DFT results

heterogeneous reaction WO₂Cl₂(gas) + 5 SiH₂I₂(gas) → WSi₂(solid) + SiCl₂(gas) + 2 SiO(gas) + 10 HI(gas) | ωB97M(2) with measured sublimation enthalpies and rev-vdW-DF2's formation energy of the solid (remark: the same calculation in ωB97M-V missed its lab check) | ΔrH(298 K): 8.39 eV
reaction Ru(cod)(CO)3(g) + 2 HCHO(g) → Ru(s) + 4 C2H2(g) + 5 CO(g) + 4 H2(g), cod: 1,5-cyclooctadiene | ωB97M-V with measured sublimation enthalpies (remark: this method missed its lab check) | ΔrH(298 K): 9.89 eV
deposition of solid Ir from gaseous IrF₆ and CH₃CH₂OH by IrF₆ + 3 CH₃CH₂OH → Ir + 3 CH₃CHO + 6 HF, with all other species gaseous | ωB97M-V with measured sublimation enthalpies (remark: this method missed its lab check) | ΔrH(298 K): -5.21 eV
the reaction Mo(CH2CHCHCH2)3(g) + 3 CH3CH(CH3)OH(g) → Mo(s) + 3 CH3C(CH3)O(g) + 6 C2H4(g) | ωB97M(2) with measured sublimation enthalpies (remark: the same calculation in ωB97M-V missed its lab check) | ΔrH(298 K): 1.74 eV
reaction Rh(acac)(cod)(g) + 11/2 N2H4(g) → Rh(s) + 11 HCN(g) + 2 CO(g) + 15 H2(g), acac: acetylacetonate, cod: 1,5-cyclooctadiene | ωB97M(2) with measured sublimation enthalpies (remark: the same calculation in ωB97M-V missed its lab check) | ΔrH(298 K): 10.84 eV
reaction NiCp(NO)(g) + 3 SiH2I2(g) → NiSi2(s) + SiI2(g) + 2 C2H2(g) + CO(g) + NH3(g) + 4 HI(g) | ωB97M(2) with measured sublimation enthalpies and rev-vdW-DF2's formation energy of the solid (remark: the same calculation in ωB97M-V missed its lab check) | ΔrH(298 K): 4.80 eV
the reaction 3 RhCp(CO)2(g) + 8 SiH3Cl(g) → Rh3Si4(s) + 3 CpH(g) + 4 SiCl2(g) + 6 CO(g) + 21/2 H2(g) | ωB97M-V with measured sublimation enthalpies and rev-vdW-DF2's formation energy of the solid (remark: this method missed its lab check) | ΔrH(298 K): 0.83 eV
reaction Ti(N(CH3)2)4(g) + Si2H6(g) → TiSi2(s) + 4 CH3NCH2(g) + 5 H2(g) | CCSD(T) with measured sublimation enthalpies and rev-vdW-DF2's formation energy of the solid | ΔrH(298 K): 3.55 eV
reaction RhH(PF3)4(g) + SiH2Cl2(g) → RhSi(s) + 4 PF3(g) + 1/2 H2(g) + 2 HCl(g) | ωB97M-V with measured sublimation enthalpies and rev-vdW-DF2's formation energy of the solid (remark: this method missed its lab check) | ΔrH(298 K): 1.33 eV
the reaction 5 Al(CH3CH(CH2)CH3)3(g) + TiCpCl3(g) → Al3Ti(s) + AlCp(g) + AlCl3(g) + 15 CH3C(CH2)CH3(g) + 15/2 H2(g) | ωB97M-V with measured sublimation enthalpies and rev-vdW-DF2's formation energy of the solid (remark: this method missed its lab check) | ΔrH(298 K): 10.21 eV
reaction Ni(tmeda)Cl2(g) + 2 Al(C2H5)3(g) → Ni(s) + 2 Al(C2H5)2Cl(g) + tmeda(g) + C2H4(g) + C2H6(g), tmeda: tetramethylethylenediamine | ωB97M-V with measured sublimation enthalpies (remark: this method missed its lab check) | ΔrH(298 K): -1.15 eV
reaction NbH3Cp2(g) + 2 SiHCl3(g) + 11/6 H2(g) → NbSi2(s) + CpH(g) + 5/3 CH3CCH(g) + 6 HCl(g) | ωB97M(2) with measured sublimation enthalpies and rev-vdW-DF2's formation energy of the solid (remark: the same calculation in ωB97M-V missed its lab check) | ΔrH(298 K): 5.82 eV
reaction Pt(acac)2(g) + 3 SiH2Cl2(g) → PtSi(s) + 2 CH3C(O)CHCCH2(g) + 2 SiCl2(g) + H2(g) + 2 HCl(g) + 2 H2O(g), acac: acetylacetonate | ωB97M-V with measured sublimation enthalpies and rev-vdW-DF2's formation energy of the solid (remark: this method missed its lab check) | ΔrH(298 K): 4.55 eV
the reaction 2 Al(CH3CH(CH2)CH3)3(g) + 1/2 [RhCl(CO)2]2(g) → RhAl(s) + Al(CH3CH(CH2)CH3)2Cl(g) + 4 CH3C(CH2)CH3(g) + 2 CO(g) + 2 H2(g) | ωB97M-V with measured sublimation enthalpies and rev-vdW-DF2's formation energy of the solid (remark: this method missed its lab check) | ΔrH(298 K): -0.05 eV
reaction 3 Cu(P(CH3)3)Cp(g) + 4 Al(C2H5)3(g) → Cu3Al(s) + 3 AlCp(g) + 3 P(CH3)3(g) + 12 C2H4(g) + 6 H2(g) | ωB97M(2) with measured sublimation enthalpies and rev-vdW-DF2's formation energy of the solid (remark: the same calculation in ωB97M-V missed its lab check) | ΔrH(298 K): 11.86 eV
reaction 2 Ru(EtCp)2(g) + 3 SiH2I2(g) → Ru2Si3(s) + 4 cyclo[C(CHCH3)CHCHCHCH](g) + 5 H2(g) + 3 I2(g) | ωB97M(2) with measured sublimation enthalpies and rev-vdW-DF2's formation energy of the solid (remark: the same calculation in ωB97M-V missed its lab check) | ΔrH(298 K): 7.42 eV